We ran r2SCAN meta-GGA on LaOsN2 (No. 123) and found that its room-temperature resistivity is 12.1 μΩ·cm. We ran rev-vdW-DF2 on NaZn4P3 (No. 166) and found that its crystallographic density D_x is 4.22 g cm⁻³ and its energy above the convex hull of competing phases is -11 meV per atom. We ran PET-OMAD, harmonic (on a structure that the potential relaxed and DFT didn't) on KCuS (P21/m) (element: Cu) and found that its lowest Γ-point optical phonon frequency from a machine-learned potential (negative if imaginary) is 66 cm-1, its MLIP highest zone-center phonon frequency without the non-analytical correction is 421 cm-1, its lowest phonon frequency at cell-doubling wavevectors from a machine-learning potential (negative if imaginary) is -8 cm-1 and its MLIP maximum phonon frequency is 426 cm-1. We ran r2SCAN meta-GGA on MoGeSi (No. 129) and found that its crystallographic density D_x is 7.66 g cm⁻³, its energy above the convex hull of competing phases is 41 meV per atom, its cohesive energy per atom is 5.00 eV atom⁻¹ and its N(E_F) is 0.08 per eV per atom. We ran r2SCAN+rVV10 on YMg2InTe4 (No. 160) and found that its average volume per atom is 33.9 Å^3/atom. When RbNaO (No. 129) is calculated with r2SCAN meta-GGA, the average volume per atom is 17.8 Å^3/atom. We ran HSE06 hybrid DFT on AlSi7O5N7 (No. 1) and found that its calculated bandgap energy is 6.15 eV. We ran DFT (PBEsol) on IrPdBe2 (No. 225) and found that its electron–phonon coupling constant times mean square phonon energy is 207 meV² and its ω_ln is 24.6 meV. We ran r2SCAN+rVV10 on InCrBr3 (No. 15) and found that its average volume per atom is 29.0 Å^3/atom. We ran r2SCAN meta-GGA on PtSbSe (No. 19) and found that its total magnetic moment per atom is 0.00 Bohr magnetons per atom. We ran r2SCAN meta-GGA on RbBa3Bi4O12 (No. 167) and found that its enthalpy of formation is -1.83 eV atom⁻¹. When LiBeSb (No. 186) is calculated with an optimally tuned hybrid (PBE-based, with a spin-orbit correction), the calculated E_g,dir − E_g,fund (OT hybrid functional) is 0.42 eV. When KSc3Bi2Te2 (R-3m) is calculated with DFT (PBEsol), the room-temperature resistivity is 51.4 μΩ·cm. We ran r2SCAN+rVV10 on Tl5(HPO3)(PO4) (P1) and found that its average volume per atom is 18.7 Å^3/atom. We ran r2SCAN meta-GGA on CaY2Co (No. 160) and found that its crystallographic density D_x is 3.83 g cm⁻³, its cohesive energy per atom is 3.59 eV atom⁻¹ and its N(E_F) is 0.908 per eV per atom. When CsZnCl3 (Amm2) is calculated with r2SCAN, at 0 K, by one route, the spontaneous electric polarisation (P_s) is 28.8 μC/cm2. When CsTlSO4 (P-3m1) is calculated with r2SCAN+rVV10 (remark: without LO-TO splitting), the maximum zone-center phonon frequency (no LO-TO splitting) is 1183 cm-1. We ran PET-MAD, by classical dynamics at 300 K on CsCaSb (No. 129) (temperature: 1200) and found that its linear thermal expansion coefficient at 300 K from molecular dynamics with a universal interatomic potential is 21.8 10⁻⁶/K. We ran HSE06 hybrid DFT on Ba3Mg4Cd2As6 (P31m) and found that its calculated bandgap energy is 1.60 eV. We ran r2SCAN+rVV10 on NiAs-type vanadium phosphide (No. 194) and found that its total solar absorptance of a smooth, flat surface is 47 %, its −ε_1/ε_2 at 1064 nm is 0.00, its optical reflectance for 1064 nm light is 57 %, its luminous transmittance in daylight (10 nm film) is 27 %, its reflectance contrast between polarisations at 1064 nm is 10 points and its intermediate-to-maximum principal plasma frequency ratio is 0.73. We ran PBEsol, for the best-conducting or the mean polarisation on TaVC2 (No. 166) (wavelength: 633, thickness: 10) (remark: above a zero of ε1 at 1.74 eV that is too damped to count) and found that its lowest plasmon energy for the most conductive or the average polarisation is 23.38 eV. When Li2CdGeO4 (Pmn21) is calculated with r2SCAN meta-GGA, the electron density-of-states effective mass is 0.37 m₀, the electron effective mass in the lightest direction is 0.33 m₀, the effective electron mass m_n* in the direction of largest mass is 0.41 m₀, the splitting between the lowest and next conduction bands at the conduction band minimum is 2.79 eV, the valence-band DOS effective mass is 6.57 m₀ and the minimum eigenvalue of the hole effective-mass tensor is 1.17 m₀. When La6CdIn (No. 155) is calculated with r2SCAN meta-GGA, the average volume per atom is 32.6 Å^3/atom. We ran r2SCAN meta-GGA on YMgAl (P-62m) and found that its average volume per atom is 23.7 Å^3/atom.